Calculated properties

Formula, Space group, Case, Theory, Result
KSnFI2, P21/m, "+3% biaxial strain in the (001) plane, other dimensions held", r2SCAN+D3(BJ), mean NN distance 2.659 Å; d_min(I–first shell) 3.180 Å; d_max from I to its first coordination shell 3.214 Å
Au2Bi2O2SSe, No. 99, lattice fixed to that of Ag2Bi2O2SSe, r2SCAN+D3(BJ), mean NN distance 2.534 Å; average of the 8 shortest interatomic distances from the Au site 2.777 Å
CuSbSr, No. 187, lattice fixed to that of SrPtSb, r2SCAN, mean NN distance 2.899 Å; average of the 3 shortest interatomic distances from the Cu site 2.616 Å
Sr2AuO2Br, R-3m, on the lattice of Ba2AuO2Br, r2SCAN, mean NN distance 2.448 Å; average of the 3 shortest interatomic distances from the Sr site 2.560 Å
Sr2Zn2OSe2F2, I4/mmm, on the lattice of Ba2Zn2OSe2F2, r2SCAN, mean NN distance 2.456 Å; average of the 4 shortest interatomic distances from the Sr site 2.545 Å
Sc2Pd3Pt, R-3m, on the lattice of Sc2Co3Pt, r2SCAN, mean NN distance 2.582 Å; average of the 12 shortest interatomic distances from the Pd site 2.721 Å
Ag3AuSe2, No. 167, lattice fixed to that of Na3AuSe2, r2SCAN, mean NN distance 2.539 Å; average of the 6 shortest interatomic distances from the Ag site 2.965 Å
As4Se5, No. 11, lattice fixed to that of As4S5, rVV10, mean NN distance 2.450 Å; average of the 2 shortest interatomic distances from the Se site 2.458 Å
AgBaBi, No. 187, lattice fixed to that of BaAgSb, r2SCAN, mean NN distance 3.077 Å; average of the 3 shortest interatomic distances from the Bi site 2.780 Å
LiO, P-6m2, +4.5% shear strain between [0001] and [11-20], HSE06, mean NN distance 1.763 Å; d_min(Li–first shell) 1.932 Å; d_max from Li to its first coordination shell 2.225 Å
Al4LaRhSi2, No. 123, lattice fixed to that of SrRhAl4Si2, r2SCAN, mean NN distance 2.559 Å; average of the 16 shortest interatomic distances from the La site 3.342 Å
S7SeSn3Zr, No. 156, sheared by +3.38% between the [11-20] and [1-100] axes, r2SCAN+D3(BJ), mean NN distance 2.560 Å; d_min(Zr–first shell) 2.551 Å; d_max from Zr to its first coordination shell 2.583 Å
I6LuSb, No. 5, "under biaxial strain of +2% in the (001) plane, other dimensions fixed", r2SCAN+D3(BJ), mean NN distance 2.990 Å; d_min(Lu–first shell) 2.982 Å; d_max from Lu to its first coordination shell 2.985 Å
ε-In2S3, -, sheared by +1.5% between the [0001] and [1-100] axes, HSE06, mean NN distance 2.557 Å; d_min(S–first shell) 2.555 Å; d_max from S to its first coordination shell 2.724 Å
NiSiV, No. 12, lattice fixed to that of TaNiSi, r2SCAN, mean NN distance 2.353 Å; average of the 16 shortest interatomic distances from the V site 2.884 Å
GaAlP2, P3m1, +3.6% shear strain between [1-100] and [0001], r2SCAN, mean NN distance 2.356 Å; d_min(P–first shell) 2.351 Å; d_max from P to its first coordination shell 2.378 Å
Cs2GeHgSe4, No. 121, "ε = -3.6% along [110], all other strain components zero", r2SCAN, mean NN distance 2.722 Å; d_min(Hg–first shell) 2.730 Å; d_max from Hg to its first coordination shell 2.732 Å
Nb4Pt, No. 69, lattice fixed to that of Nb4Ni, r2SCAN, mean NN distance 2.731 Å; average of the 12 shortest interatomic distances from the Pt site 2.829 Å
CoO6Sr3, No. 12, lattice fixed to that of Ba3CoO6, r2SCAN, mean NN distance 2.061 Å; mean first-shell distance ⟨R⟩ for the Sr site 2.804 Å
Ga2InN5Sc2, No. 12, lattice fixed to that of Sc2InAl2N5, r2SCAN, mean NN distance 2.126 Å; average of the 6 shortest interatomic distances from the Ga site 2.143 Å
I3PZn3, No. 6, "ε = -3.6% along [100], all other strain components zero", r2SCAN, mean NN distance 2.455 Å; d_min(Zn–first shell) 2.276 Å; d_max from Zn to its first coordination shell 2.303 Å
AuCa2Mg, No. 123, lattice fixed to that of Ca2AuAg, r2SCAN, mean NN distance 3.151 Å; average of the 8 shortest interatomic distances from the Mg site 3.151 Å
Sr3CaSe8, P2, "+2.4% uniaxial strain along [001], other dimensions held", HSE06, mean NN distance 2.661 Å; d_min(Se–first shell) 2.410 Å; d_max from Se to its first coordination shell 2.416 Å
GeN2SiTa4, No. 187, lattice fixed to that of V4GeSiN2, r2SCAN, mean NN distance 2.181 Å; average of the 3 shortest interatomic distances from the Ta site 2.083 Å
Mn3BiI3, Pm, on the lattice of Zn3BiI3, PBEsol, mean NN distance 2.702 Å; average of the 4 shortest interatomic distances from the Mn site 2.730 Å
Cl6InK2Tl3, No. 5, lattice fixed to that of K2Tl3InBr6, r2SCAN, mean NN distance 3.153 Å; average of the 6 shortest interatomic distances from the Cl site 3.330 Å
paraelectric Al2BaO4, -, "ε = +3% along [0001], all other strain components zero", HSE06, mean NN distance 1.928 Å; d_min(O–first shell) 1.755 Å; d_max from O to its first coordination shell 1.773 Å
Br4CaCs2I2Sr, No. 139, lattice fixed to that of Cs2SrMnI2Br4, HSE06, mean NN distance 3.094 Å; average of the 6 shortest interatomic distances from the Ca site 2.868 Å
AgLaPt2Zn2, No. 66, lattice fixed to that of LaAgPt2Al2, r2SCAN, mean NN distance 2.695 Å; average of the 6 shortest interatomic distances from the Zn site 2.596 Å
Al2Mo3Ti3, No. 25, lattice fixed to that of W3Mo3Al2, r2SCAN, mean NN distance 2.529 Å; average of the 14 shortest interatomic distances from the Ti site 2.881 Å
CuPSSi, No. 160, lattice fixed to that of CuSiAsS, r2SCAN, mean NN distance 2.193 Å; average of the 4 shortest interatomic distances from the P site 2.347 Å
LaSiZn, No. 187, "under biaxial strain of +3% in the (0001) plane, other dimensions fixed", r2SCAN, mean NN distance 2.782 Å; d_min(La–first shell) 3.340 Å; d_max from La to its first coordination shell 3.340 Å